orthorhombic GeO8Si3 (space group Immm), under biaxial strain of +3% in the (010) plane, other dimensions fixed / GGA-PBEsol / computed smallest direct gap 2.859 eV